Calculated properties

compound & case & functional & remark & E(adsorbed products) − E(separated reactants) [eV] \\
\hline
bare (110) face of tungsten & reaction HfCl4 → HfCl3* + Cl* at a full inhibitor layer of hexanethiol (bound by HexSH → C6H13S* + ½ H2; 6.1 per nm²), 1.48 nm² cell & rev-vdW-DF2//r²SCAN+rVV10 & not checked against measurements; the inhibitors move aside, over an unknown barrier & 1.42 \\